formula; functional; remark; result
glassy Ta0.52Ba0.19Ga0.17Ge0.12O1.98; r2SCAN+rVV10; a learned potential made the glass; "harmonic cV at 100 K 0.150 J g⁻¹ K⁻¹; harmonic cV at 150 K 0.212 J g⁻¹ K⁻¹; harmonic cV at 200 K 0.260 J g⁻¹ K⁻¹; harmonic cV at 250 K 0.296 J g⁻¹ K⁻¹; harmonic cV at 300 K 0.323 J g⁻¹ K⁻¹; harmonic cV at 400 K 0.360 J g⁻¹ K⁻¹"
glassy Ni0.51Si0.21N0.28; r²SCAN; "a learned potential made the glass; the alloy has partly unmixed"; "harmonic cV at 500 K 0.562 J g⁻¹ K⁻¹; harmonic cV at 600 K 0.580 J g⁻¹ K⁻¹"
amorphous Sb33Ge14Se53; r2SCAN+rVV10; a learned potential made the glass; "harmonic cV at 100 K 0.202 J g⁻¹ K⁻¹; harmonic cV at 150 K 0.233 J g⁻¹ K⁻¹; harmonic cV at 200 K 0.248 J g⁻¹ K⁻¹; harmonic cV at 250 K 0.255 J g⁻¹ K⁻¹; harmonic cV at 300 K 0.260 J g⁻¹ K⁻¹; harmonic cV at 400 K 0.264 J g⁻¹ K⁻¹"
glassy In0.17Te0.75Se0.08; r2SCAN+rVV10; a learned potential made the glass; "harmonic cV at 100 K 0.172 J g⁻¹ K⁻¹; harmonic cV at 150 K 0.188 J g⁻¹ K⁻¹; harmonic cV at 200 K 0.195 J g⁻¹ K⁻¹; harmonic cV at 250 K 0.199 J g⁻¹ K⁻¹; harmonic cV at 300 K 0.201 J g⁻¹ K⁻¹; harmonic cV at 400 K 0.203 J g⁻¹ K⁻¹"
glassy Sb0.48Te0.52; r2SCAN+rVV10; a learned potential made the glass; "harmonic cV at 500 K 0.198 J g⁻¹ K⁻¹; harmonic cV at 600 K 0.199 J g⁻¹ K⁻¹"
glassy SnInOx (Sn:In = 76:24); r2SCAN+rVV10; a learned potential made the glass; "harmonic cV at 100 K 0.156 J g⁻¹ K⁻¹; harmonic cV at 150 K 0.232 J g⁻¹ K⁻¹; harmonic cV at 200 K 0.292 J g⁻¹ K⁻¹; harmonic cV at 250 K 0.337 J g⁻¹ K⁻¹; harmonic cV at 300 K 0.369 J g⁻¹ K⁻¹; harmonic cV at 400 K 0.411 J g⁻¹ K⁻¹"
glassy Ge0.26Te0.49S0.25; r2SCAN+rVV10; a learned potential made the glass; "harmonic cV at 500 K 0.272 J g⁻¹ K⁻¹; harmonic cV at 600 K 0.274 J g⁻¹ K⁻¹"
amorphous C54Si46 at 2.598 g/cm³; r2SCAN+rVV10; "a learned potential made the glass; the glass is under strong stress"; "harmonic cV at 500 K 1.04 J g⁻¹ K⁻¹; harmonic cV at 600 K 1.10 J g⁻¹ K⁻¹"
melt-quenched amorphous Co0.68Ta0.2W0.12; r²SCAN; "a learned potential made the glass; some cells are partly ordered"; "harmonic cV at 100 K 0.155 J g⁻¹ K⁻¹; harmonic cV at 150 K 0.199 J g⁻¹ K⁻¹; harmonic cV at 200 K 0.220 J g⁻¹ K⁻¹; harmonic cV at 250 K 0.231 J g⁻¹ K⁻¹; harmonic cV at 300 K 0.237 J g⁻¹ K⁻¹; harmonic cV at 400 K 0.244 J g⁻¹ K⁻¹"
glassy Na2O–SiO2 (20 mol% Na2O, 80 mol% SiO2); r2SCAN+rVV10; a learned potential made the glass; "harmonic cV at 500 K 1.01 J g⁻¹ K⁻¹; harmonic cV at 600 K 1.06 J g⁻¹ K⁻¹"
glassy Sn0.14Ge0.23Si0.06Te0.57; r2SCAN+rVV10; a learned potential made the glass; "harmonic cV at 500 K 0.229 J g⁻¹ K⁻¹; harmonic cV at 600 K 0.229 J g⁻¹ K⁻¹"
glassy Hf0.88Mg0.12O1.88; r2SCAN+rVV10; a learned potential made the glass; "harmonic cV at 500 K 0.338 J g⁻¹ K⁻¹; harmonic cV at 600 K 0.349 J g⁻¹ K⁻¹"
amorphous Ge42P8Se31Te19; r2SCAN+rVV10; a learned potential made the glass; "harmonic cV at 100 K 0.213 J g⁻¹ K⁻¹; harmonic cV at 150 K 0.253 J g⁻¹ K⁻¹; harmonic cV at 200 K 0.273 J g⁻¹ K⁻¹; harmonic cV at 250 K 0.283 J g⁻¹ K⁻¹; harmonic cV at 300 K 0.290 J g⁻¹ K⁻¹; harmonic cV at 400 K 0.296 J g⁻¹ K⁻¹"
amorphous Ga65Al29Sn6 oxide; r2SCAN+rVV10; a learned potential made the glass; "harmonic cV at 100 K 0.196 J g⁻¹ K⁻¹; harmonic cV at 150 K 0.309 J g⁻¹ K⁻¹; harmonic cV at 200 K 0.402 J g⁻¹ K⁻¹; harmonic cV at 250 K 0.475 J g⁻¹ K⁻¹; harmonic cV at 300 K 0.531 J g⁻¹ K⁻¹; harmonic cV at 400 K 0.604 J g⁻¹ K⁻¹"
melt-quenched amorphous Fe0.61Hf0.19B0.2; r²SCAN; a learned potential made the glass; "harmonic cV at 500 K 0.337 J g⁻¹ K⁻¹; harmonic cV at 600 K 0.342 J g⁻¹ K⁻¹"
glassy Ge0.32Sb0.27Te0.41; r2SCAN+rVV10; a learned potential made the glass; "harmonic cV at 100 K 0.181 J g⁻¹ K⁻¹; harmonic cV at 150 K 0.205 J g⁻¹ K⁻¹; harmonic cV at 200 K 0.215 J g⁻¹ K⁻¹; harmonic cV at 250 K 0.220 J g⁻¹ K⁻¹; harmonic cV at 300 K 0.223 J g⁻¹ K⁻¹; harmonic cV at 400 K 0.226 J g⁻¹ K⁻¹"